Simulation summary

inverse spinel nickel ferrite [No. 91] was studied in r²SCAN, where its largest atom-resolved magnetic moment equals 3.80 μ_B, its J_s equals 0.33 T and its min(E_non-FM) − E_FM equals -300 meV per magnetic atom. Experiment gives NiFe2O4 (Fd-3m) an ordered moment of 4.73 μB (for Fe, octahedral site, neutron diffraction) and a saturation magnetisation of 0.335 T.

Within DD-r2SCANH with spin-orbit coupling, Si₃O₄Br₂Cl₂ [No. 82] is found to have a calculated band gap E_g of 9.07 eV.

Within r²SCAN, Mo₂ZnN [No. 186] is found to have a magnetic moment of 0.00 μB/atom.

H3PO4 [R3] was studied in HSE06, where its calculated band gap E_g equals 8.01 eV.

iron oxyfluoride [No. 5] was studied in r2SCAN+U, where its cell volume per atom equals 12.3 A^3/atom.

CaRu₂SiAs [No. 107] was studied in r2SCAN+rVV10, where its cell volume per atom equals 17.1 A^3/atom.

rock-salt BaTe [Fm-3m] was studied in HSEsol, where its calculated band gap E_g equals 2.18 eV.

Within PBE, full-Heusler Fe₂CoGa [No. 225] is found to have a calculated band gap E_g of 0.00 eV.